According to binary-encounter-Bethe (BEB) theory on G0W0 levels//ωB97X-D3(BJ), gaseous GaFI2 (name: fluorodiiodogallium) (remark: not checked against measurements) has an electron-impact total ionization cross section (TICS) at 100 eV of 13.1 Å², an electron-impact total ionization cross section (TICS) at 200 eV of 10.3 Å², an electron-impact total ionization cross section (TICS) at 500 eV of 6.14 Å² and an electron-impact total ionization cross section (TICS) at 1000 eV of 3.80 Å².
According to transition-state theory on HSE06-D3(BJ)//r2SCAN+rVV10 with a ωB97M-V cluster correction, the reaction N-H* + SiHMe(OEt)2 → N-SiHMe(OEt)* + EtOH (first ligand exchange) on (0001) surface of β-Si3N4 covered with NH2 (6.0 nm⁻²) and NH (6.0 nm⁻²) (1.50 nm² cell) (remark: r2SCAN+rVV10 missed its lab check on barriers; a higher saddle may lie on the way) has a log_10 k(100 °C) for barrier crossing by the adsorbed reactant (k in s⁻¹) of -5.9, a log_10 k(200 °C) for barrier crossing by the adsorbed reactant (k in s⁻¹) of -2.1, a log_10 k(300 °C) for barrier crossing by the adsorbed reactant (k in s⁻¹) of 0.3 and a log_10 k(400 °C) for barrier crossing by the adsorbed reactant (k in s⁻¹) of 2.0.